We ran transition-state theory on RPBE on a single Co adatom at a B step (with a triangular microfacet) of Ni(111) (remark: the same calculation in r2SCAN+rVV10 missed its lab check on barriers; the adatom is metastable, as it's lower once it enters or rearranges the surface) and found that its hop-over (roll-over) step-descent rate per path at 25 °C is 59 s⁻¹, its hop-over (roll-over) step-descent rate per path at 100 °C is 7900 s⁻¹, its hop-over (roll-over) step-descent rate per path at 250 °C is 2.1e+06 s⁻¹ and its hop-over (roll-over) step-descent rate per path at 400 °C is 4.6e+07 s⁻¹.
When an O atom (bonded to 1 In, 1 Ga and 1 Zn; 2.28 Å from the defect) at an O vacancy with one H 3.9 Å away (charge -1; as H on metal; the missing O was bonded to 2 Ga and 1 Zn; the metals nearest to the vacant site are Ga at 1.3 Å, Ga at 2.1 Å, In at 2.1 Å, Ga at 3.3 Å and Ga at 3.4 Å) in amorphous In-Ga-Zn oxide (In:Ga:Zn = 1:2:1) is calculated with r²SCAN (remark: such values missed their lab check; a learned potential made the glass; metals trap two of the electrons, and in HSE06 such forms are almost never as stable as charge +1), the ¹⁷O quadrupolar coupling constant C_Q is 6.41 MHz and the asymmetry parameter of the nuclear quadrupole interaction is 0.54.
When an O atom (neighbours Zn at 1.95 Å (which has 4 O), Zn at 2.00 Å (4 O), In at 2.10 Å (5 O), Zn at 2.45 Å (3 O); 3.34 Å from the defect) at an O vacancy (charge 0; the missing O was bonded to 1 In and 2 Zn; nearest metals Zn at 1.6 Å, Zn at 1.6 Å, In at 1.9 Å, Zn at 3.3 Å and Zn at 3.4 Å) in amorphous In-Zn mixed oxide with a molar In-to-Zn ratio of 1:2 is calculated with r²SCAN with a full core hole (remark: such values missed their lab check; a learned potential made the glass), the O K-edge absorption onset shift relative to the same atom without the defect is -0.35 eV and the O K-edge NEXAFS centroid shift referenced to the same atom without the defect is 0.02 eV.
When an O atom (bonded to 2 In and 2 Zn; 2.64 Å from the defect) at interstitial H (charge -1; as H on metal; nearest metals Zn at 1.8 Å, In at 1.9 Å, Zn at 2.3 Å, Zn at 2.9 Å and In at 3.5 Å) in amorphous In-Zn oxide (In:Zn = 2:1) is calculated with r²SCAN (remark: not checked against measurements; a learned potential made the glass; usually not the lowest form at this charge; without the cell's charged background, about 0.2 eV higher per unit of positive charge; with the core hole its sign may differ), the initial-state O 1s core-level shift (CLS) from the mean O binding energy in the defect-free film is 0.38 eV and the initial-state oxygen 1s core-electron binding energy minus that of the same atom without the defect is 0.05 eV.
We ran BEEF-vdW + harmonic transition-state theory on rescaled rev-vdW-DF2 geometries and vibrations on outward B diffusion at Rh(110) (1.6 × 10¹⁴ B atoms/cm², migration from the most favorable site 2.15–4.3 Å deep to the most favorable one no deeper than 2.15 Å) (remark: not checked against measurements) and found that its log₁₀[k(200 °C)/s⁻¹] is -5.5, its log₁₀[k(300 °C)/s⁻¹] is -2.2 and its log₁₀[k(400 °C)/s⁻¹] is 0.1.
We ran DD-r²SCAN on the point defect P_Ga in GaP (N↑ − N↓ equivalent to 1 μB at q = +1 and 0 μB at q = 0) (remark: one vibration describes it poorly; from an extrapolated curve; such barriers missed their lab check, and real ones can be far lower) and found that its ΔEb for hole capture, q = 0 (classical, from potential energy curves along the configuration coordinate) is 0.01 eV.
When N_B-V_B in h-BN (space group P63/mmc, No. 194) (at the measured lattice, charge -2, spin 1/2, about C1 symmetry, nucleus: N with 1 N at 1.42 Å and 2 B at 1.44 to 1.47 Å, 1.42 Å from the atom with the most spin) is calculated with HSE06, the ¹⁴N isotropic hyperfine coupling constant is -1.64 MHz, the ¹⁴N dipolar HFCC A_dip (A∥ = A_iso + 2A_dip) is 2.09 MHz, the ¹⁴N nuclear quadrupole coupling constant is 4.86 MHz, the nuclear quadrupole coupling asymmetry η is 0.33, the atomic spin population (Voronoi partitioning) is 0.031 electrons and the l = 0 projected spin population in the atom's PAW sphere is -0.001 electrons.
When the band of the antisymmetric C-H stretch of CH3 bonded to C (2 modes per cell) at the reacting site after the step O-MoCl4* + AlEt3 → O-MoEtCl3* + AlEt2Cl (earlier: MoCl5 binds at O-H and loses Cl as HCl) on alpha-cristobalite SiO2 (101) surface carrying 4.9 × 10¹⁴ single silanols/cm² (computational cell 1.6 nm² in area) is calculated with rev-vdW-DF2 (remark: not checked against measurements; the product may have lower forms), the infrared intensity per cell for polarization perpendicular to the surface is 2.5 km/mol.
We ran HSE06 on the point defect Mo_Ga in GaN (charge +2, spin 1/2, about Cs symmetry, nucleus: Ga with 4 N at 1.91 to 2.02 Å, 3.25 Å from the atom with the most spin, mean of 2 alike) (remark: the isotropic part lacks core polarization) and found that its smallest-magnitude principal value of the ⁶⁹Ga hyperfine tensor is 55.1 MHz, its ⁶⁹Ga principal hyperfine coupling constant (second largest in magnitude) is 55.4 MHz and its principal value of A(⁶⁹Ga) with the greatest magnitude is 69.1 MHz.
We ran rev-vdW-DF2 on Si3H8(ads) → SiH3SiH2SiH2(ads) + H(ads) on C54 TiSi2(111) (Si termination, N(CH3)2 precoverage 3.7 nm⁻²) (slab area 1.36 × 10⁻¹⁴ cm² per cell) (remark: this method missed its lab check on clean surfaces' barriers; the layer rearranges into a higher form than its reference, and a lower one may exist; an adsorbed state may be short-lived; the surface itself rearranges) and found that its transition-state energy relative to the separately adsorbed products is 1.01 eV.
When La on Al's site next to a vacancy of O in alpha-Al2O3 (space group R-3c) (net spin 1 μB at charge +1 and 0 μB at charge 0) is calculated with HSE06, the trap level Et − Ev (0/+) is 4.69 eV and the trap depth Ec − Et (0/+) is 3.42 eV.
We ran harmonic transition-state theory on optB88-vdW//rev-vdW-DF2 on the reaction CH3O* → HCHO* + H* on N-terminated ε-TaN(10-11) (remark: the same calculation in rev-vdW-DF2 missed its lab check on barriers) and found that its log₁₀ of the forward rate constant kf (s⁻¹) at 200 °C is 0.8, its log₁₀ of the forward rate constant kf (s⁻¹) at 300 °C is 2.8, its log₁₀ of the forward rate constant kf (s⁻¹) at 400 °C is 4.3 and its lg(k_rev/s⁻¹) at 300 °C, site-normalised, unit coverages is -2.8.
We ran PBEsol on the point defect P_Zn in ZnTe (q = +1) (remark: from a small supercell, whose images affect the defect strongly) and found that its P-Te bond length (4 nearest Te atoms) is 2.71 Å and its stretching force constant between phosphorus and each of its 4 nearest tellurium atoms is 2.5 eV/Å².
When an O atom (neighbours In at 2.11 Å (which has 5 O), In at 2.15 Å (5 O), In at 2.19 Å (6 O)) in amorphous In2O3 (defect-free, quenched sample 7, 1 eV broadening, energy scale calibrated to ZnO's measured peak) is calculated with r²SCAN with half a core hole (remark: such values missed their lab check; a learned potential made the glass), the O K-edge absorption onset at a cross section of 0.25 Mb is 530.82 eV, the spectral centroid Ec of the oxygen K-edge absorption in the range 528 to 548 eV is 538.38 eV, the energy of the 1st of 3 peaks in the oxygen K-edge X-ray absorption spectrum is 532.9 eV, the energy of the 2nd of 3 maxima in the oxygen K-edge X-ray absorption spectrum is 537.1 eV and the energy of the 3rd of 3 peaks in the O K-edge XAS spectrum is 540.1 eV.
When La_Hf-Cu_i in m-HfO2 (charge +2, atom: Hf with 7 O at 2.04 to 2.21 Å and 1 Cu at 2.58 Å, 2.6 Å from the defect) is calculated with HSE06 ΔSCF on r²SCAN geometries (remark: such values missed their lab check, which had only other elements; the frozen core may make Hf's shifts 10 to 20% too large), the Hf 4f core-level shift (CLS) referenced to the ideal bulk crystal is 0.53 eV.
When the gas-phase ion-pair formation e⁻ + Y(OH)(OEt)2 → Y(OH)(OEt)⁺ + OEt⁻ + e⁻ is calculated with ωB97M-V//ωB97X-D3(BJ) (remark: not checked against measurements), the thermochemical onset at 0 K is 8.64 eV.
We ran HSE06 at r²SCAN's lattice on the point defect N_O in A-La2O3 (charge -1, at a 4-fold site of O, C3v symmetry, local vibrational mode: the only one, 2-fold degenerate) (remark: its lab check passed, but had no case like this; may lie within the host's longitudinal optical band) and found that its harm. freq. is 566 cm⁻¹.
We ran HISS on O vacancy with added Cl near the amorphous HfO2/amorphous SiO2 interface (within non-crystalline HfO2, 2.7 Å from interface no. 1) (remark: one site in one model; the glass itself may hold the carrier; the same calculation in HSE06 missed its lab check) and found that its (0/-1) charge transition level above the VBM of amorphous HfO2 is 5.59 eV and its (-1/-3) charge transition level above the VBM of amorphous HfO2 is 5.84 eV.
We ran RPBE ΔSCF on r²SCAN+rVV10 geometries on a C atom (bonded to 3 H and C; C-C 1.53 Å; one of 2 alike) of intact adsorbed AlEt3 on adsorbate-free W(110) (adsorbate coverage of 0.88 per nm²) (remark: its lab check passed, but had no case like this; at best metastable, as a reacted form is lower) and found that its C 1s core-level binding energy (CLBE, Fermi-level reference, aligned to one measured peak) is 284.68 eV.
We ran r²SCAN on one additional H atom incorporated in an amorphous W4N matrix (in one simulation cell, at the energetically most favorable site, 1.87, 1.87 and 1.94 Å from neighboring W atoms) (remark: a learned potential made the glass) and found that its lowest of the three H vibrational frequencies with host atoms fixed is 590 cm⁻¹, its H vibrational frequency (host atoms fixed, middle of three modes) is 1299 cm⁻¹ and its vibration frequency of the stiffest of the three hydrogen modes in a static host is 1524 cm⁻¹.
We ran r²SCAN on H_i diffusion in Ta5N6 (space group P63/mcm, No. 193) (highest TS for [001] diffusion, H–N coordination number 1) (remark: the real crystal is probably full of vacancies, unlike this ideal one) and found that its net Bader charge of hydrogen is -0.06 e and its H Bader volume is 3.1 Å³.
When a free-standing 1.19 nm thick (0001) film of Co (space group P63/mmc, No. 194) (6 atomic planes, ordered array of 9.6 F adatoms per nm² on the upper surface, at 300 K, current flow in the [1-100] direction) is calculated with PBEsol (remark: not checked against measurements), the conductance per unit width in the ballistic limit (Fermi energy shifted by -0.2 eV) is 14.1 G₀/nm, the conductance per unit width in the ballistic limit (Fermi energy shifted by -0.1 eV) is 15.0 G₀/nm, the conductance per unit width in the ballistic limit (Fermi energy shifted by +0.1 eV) is 16.2 G₀/nm and the conductance per unit width in the ballistic limit (Fermi energy shifted by +0.2 eV) is 17.1 G₀/nm.
When interstitial Ta in 4H-SiC (space group P63mc) (4H polytype, charge +2, spin 1/2, about Cs symmetry, nucleus: C with 4 Si at 1.86 to 2.06 Å and 1 Ta at 2.19 Å, 2.19 Å from the atom with the most spin, mean of 2 alike) is calculated with PBEsol on HSE06 geometries, the A_iso(¹³C) is -0.14 MHz, the dipolar ¹³C hyperfine coupling constant T (A∥ = a_iso + 2T) is 4.83 MHz and the atomic spin population (Voronoi partitioning) is 0.056 electrons.
When adsorbed CH3 on the silicon-terminated (111) surface of NiSi2 already bearing 1.7 PF3 per square nanometer (slab area 1.15 × 10⁻¹⁴ cm² per cell) is calculated with rev-vdW-DF2 (remark: an adsorbed state may be short-lived), the closest C(ads)–Si(surf) contact is 1.89 Å and the d(C–H) in the adsorbate is 1.10 Å.
When an ordered monolayer of the carboxylic acid C7H6O2 (R-COOH → RCOO* + ½ H2, R = phenyl) on bare Pt(111) substrate (2-molecule cell, 4.28 molecules/nm²) is calculated with rev-vdW-DF2 (remark: this kind of calculation missed its lab check), the adlayer thickness from the outermost atom of the uncoated surface to that of the adsorbates, disregarding hydrogen is 6.9 Å.
We ran LAK with a full core hole on r²SCAN geometries on an O atom (neighbours Ga at 1.85 Å (which has 5 O), Ga at 1.88 Å (5 O), Ga at 1.94 Å (4 O); 2.62 Å from the defect) at an O vacancy (charge 0; the missing O was bonded to 3 Ga; nearest metals Ga at 1.5 Å, Ga at 1.6 Å, Ga at 2.1 Å, Ga at 3.3 Å and Ga at 3.4 Å) in amorphous In-Ga mixed oxide with a molar In-to-Ga ratio of 1:5 (broadened by 1 eV, energy scale aligned to the experimental peak of ZnO) (remark: such values missed their lab check; a learned potential made the glass) and found that its E_peak (O K-edge XAS, peak 5 of 5) is 544.9 eV.
We ran PBE0-D3(BJ) on r²SCAN+rVV10 geometries on the reaction Si-O + NH3 → Si-NH2 + H-O of one molecule with one Si-O bond in Zn2SiO4 with an amorphous structure (for cleavage of one 1.65 Å bond chosen for its low final-state energy, with attack on Si bound to 4 O and the leaving O bridging 1 Si and 2 Zn at 119° and 123° to the cleaved bond) (remark: barely checked against measurements; a learned potential made the glass; other bonds change too; probably about 0.2 eV too low, to judge by coupled cluster on molecules; the search is unsure in glasses with a metal) and found that its energy of the activated complex relative to the free gas and the bare glass is 1.70 eV.
When an O atom (bonded to 2 In, 1 Ga and 1 Zn; 2.64 Å from the defect) at interstitial H (charge -1; as H on metal; nearest metals In at 1.8 Å, Ga at 1.9 Å, Zn at 2.5 Å, Zn at 3.2 Å and In at 3.3 Å) in amorphous In-Ga-Zn oxide (In:Ga:Zn = 2:1:3) is calculated with HSE06 on r²SCAN geometries (remark: such values missed their lab check; a learned potential made the glass; usually not the lowest form at this charge; includes a lasting rearrangement of the glass), the ¹⁷O quadrupolar coupling constant C_Q is 3.28 MHz.
When an In atom (bonded to 5 O; 2.93 Å from the defect) at an O vacancy with one H 4.3 Å away (charge +1; as H on metal; the missing O was bonded to 1 In and 2 Ga; the metals nearest to the vacant site are Ga at 1.9 Å, In at 2.0 Å, Ga at 2.3 Å, In at 2.9 Å and Ga at 3.5 Å) in amorphous In-Ga mixed oxide with a molar In-to-Ga ratio of 1:2 is calculated with r²SCAN (remark: such values missed their lab check, which had only other elements; a learned potential made the glass), the indium-115 quadrupolar coupling C_Q is 269 MHz and the asymmetry parameter of the nuclear quadrupole interaction is 0.75.
We ran ωB97M-V/SMD//B3LYP-D4 on the first intermediate (IM1) of the aqueous Al(OH)2(H2O)-SbH2 + H3PO4 reaction (Al–Sb cleavage, AlSb cluster model) (3 further explicit waters, etchant at 1 mol/L, a path on which the metal first binds the new group; at this point: with the bond whole and a new group other than water on the metal) and found that its Al(central)–Sb(leaving) Wiberg index is 0.74 and its IAO charge q(Sb) of the leaving atom is -0.16 e.
We ran ωB97X-D3(BJ) on gaseous MoCl4(thf)2⁺ (doublet, cation of: tetrachlorobis(tetrahydrofuran)molybdenum) and found that its ZPE correction is 6.727 eV.
When O at a vacancy of Pt near Pt on Al's site in PtAl (space group P213, No. 198) is calculated with r²SCAN (remark: not checked against measurements), the formation energy relative to that of off-center O on Al's site is -1.19 eV.